When willemite-II trisilicon tetranitride (I-43d) (+3% strain along the [001] axis, no transverse cell relaxation) is calculated with PET-OMAD-S (machine-learned potential), the energy relative to the unstrained cell is 9.564 meV/atom and the uniaxial stress, positive in tension is 10.57 GPa.

When Hf2N (dihafnium nitride) (P42/mnm) (+1% equibiaxial strain in (001)) is calculated with PET-OMat-S (machine-learned potential), the energy relative to the unstrained cell is 3.384 meV/atom and the mean in-plane stress, positive in tension is 3.449 GPa.

When InGaSSe (P3m1) (+2.4% biaxial strain in the (0001) plane) is calculated with DFT-LDA, the energy relative to the unstrained cell is 8.410 meV/atom and the mean in-plane stress, positive in tension is 2.332 GPa.

We ran SevenNet-l3i5 (machine-learned potential) on 6H-carborundum (+1% equibiaxial strain in (0001)) and found that its energy relative to the unstrained cell is 3.199 meV/atom and its mean in-plane stress, positive in tension is 4.824 GPa.

When ordered PtGe0.5Si0.5 (Pmn21) (-0.5% equibiaxial strain in (010)) is calculated with PET-OMat-S (machine-learned potential), the energy relative to the unstrained cell is 0.448 meV/atom and the mean in-plane stress, positive in tension is -0.914 GPa.

We ran DFT (PBEsol) on CO4Si (P21) (-2.4% equibiaxial strain in (001)) and found that its energy relative to the unstrained cell is 5.929 meV/atom and its mean in-plane stress, positive in tension is -3.635 GPa.

We ran PET-MAD-S 1.6 (machine-learned potential) on Ag6GaSn (Pmm2) (+1.5% equibiaxial strain in (001)) and found that its energy relative to the unstrained cell is 2.171 meV/atom and its mean in-plane stress, positive in tension is 1.253 GPa.

When Ir2P3RuSc3 (Amm2) (+2% equibiaxial strain in (010)) is calculated with PET-OMAD-S (machine-learned potential), the energy relative to the unstrained cell is 11.90 meV/atom and the mean in-plane stress, positive in tension is 6.291 GPa.

We ran GFN1-xTB (tight binding) on Pb8Se7Te (C2/m) (+1% biaxial strain in the (100) plane) and found that its energy relative to the unstrained cell is 1.230 meV/atom and its mean in-plane stress, positive in tension is 0.789 GPa.

We ran PET-OMat-S+D3(BJ) (machine-learned potential) on ordered In0.6Ga0.2Al0.2Sb (Cm) (-3% equibiaxial strain in (100)) and found that its energy relative to the unstrained cell is 15.01 meV/atom and its mean in-plane stress, positive in tension is -2.548 GPa.

We ran PET-OMat-S (machine-learned potential) on arsenopyrite iron arsenide sulfide ((100)-plane biaxial strain: -4.5%, cell clamped out of plane) and found that its energy relative to the unstrained cell is 86.24 meV/atom and its mean in-plane stress, positive in tension is -23.38 GPa.

When LuScSi2O7 (C2) (+3.6% shear strain between [010] and [001]) is calculated with r2SCAN meta-GGA, the energy relative to the unstrained cell is 3.825 meV/atom and the shear stress is 2.842 GPa.